Simulation summary

At the TM level, a Mo dopant on an Ag site in silver aluminum telluride (AgAlTe2) in I-42d, No. 122 (site fraction 1/8) (remark: doubtful: it includes the strain energy of another functional's geometry) shows a substitution energy of 3.28 eV.

At the rev-vdW-DF2 level, a Nb dopant on a Hf site in strontium hafnium tin oxide (Sr2HfSnO6) in P2_1/c, No. 14 (site fraction 1/4) shows a net spin moment of the cell of 1.001 μB and a largest spin moment on one atom of 0.748 μB.

According to HISS, a (101) slab of iron germanide (Fe2Ge) in I4/mmm, No. 139 (11.3 Å thick layer) has a theoretical band gap of 0.00 eV.

At the PBEsol level, an As dopant on a Ga site in Cr2GaC MAX phase (site fraction 1/8) shows a substitution energy of 0.40 eV.

According to PBEsol, neutral antisite Co on the Zr sublattice (14-fold site) in zirconium cobalt selenide (Zr6CoSe2) in P31m, No. 157 (27-atom supercell) has a density of states within about 0.4 eV of the Fermi level of 0.759 states/eV per atom, a spin polarisation near the Fermi level of -3.91 %, a net spin moment of the cell of 0.596 μB and a largest spin moment on one atom of 0.646 μB.

At the r2SCAN+SOC level, a (110) slab of Ti-Ga compound Ti2Ga3 in P4/m, No. 83 (13.2 Å thick layer) (remark: doubtful: it includes the strain energy of another functional's geometry) shows a surface energy of 2.11 J/m².

At the TASK level, S substituting for Se (site 8 of 8) in In5Ga3Se8 in Pm (12.5% S) shows a theoretical widest gap near the Fermi level of 1.659 eV and a theoretical gap between filled and empty levels of 1.659 eV.

According to HSE06, a (101) slab of barium manganese germanide (BaMn2Ge2) in I4/mmm, No. 139 (3.8 Å thick layer) (remark: doubtful: it includes the strain energy of another functional's geometry) has a surface energy of 0.78 J/m².

According to r2SCAN, a neutral missing C atom in hafnium carbide (Hf6C) in P-31m, No. 162 (28-atom supercell) has a mean outward shift of the defect site's first shell of neighbours of 0.006 Å and a largest shift of a host atom of 0.033 Å.

According to MACE-MPA-0 (machine-learned potential), a neutral missing O atom (next to 1 Hf and 2 Ti) in hafnium niobium titanium oxide (HfNbTi2O8) in C222, No. 21 (36-atom supercell, referenced to the pure elements) has a defect formation energy of 6.02 eV.

At the PBEsol level, a Ga dopant on a Ge site in palladium germanide (Pd2Ge) in I4/mmm, No. 139 (site fraction 1/8) shows a substitution energy of -0.09 eV.

At the LAK level, a neutral S vacancy (site 4 of 4) in Sn4S6SeTe in Cm (24-atom cell, from the pure elements) (remark: doubtful: it includes the strain energy of another functional's geometry) shows a defect formation energy of 1.66 eV.

According to PBEsol, a Cd dopant on an In site (site 7 of 7) in In7AsSb6 in Cm, No. 8 (site fraction 1/21) has a substitution energy of 0.52 eV.

At the BEEF-vdW level, Zr6TeSe5 in P-62m, No. 189 shows a volume of 20.9 Å³ per atom.

At the r2SCAN-L level, scandium niobium bismuth arsenide (Sc4Nb4Bi3As) in Amm2, No. 38 shows a density of states within about 0.4 eV of the Fermi level of 0.731 states/eV per atom.

At the PBEsol level, a (001) slab of strontium platinum germanide (Sr3Pt4Ge2) in C2/m, No. 12 (8.5 Å thick layer) shows a surface energy of 0.90 J/m².